Computed values

NiCrSb2 (P-3m1) by r²SCAN → bulk modulus 90 GPa
RhNiLiSb (P4/nmm) by GGA-PBEsol → bulk modulus 148 GPa
Al2BiYO6 (Pmc2_1) by a fit to the RPA's screening (on r2SCAN's bands) → inverse range of the screening 1.44 Å⁻¹
Hf3TiNi4Ge4 (I-42m), (110) surface, no spin by r²SCAN (remark: may be polar) → surface energy 2.37 J/m²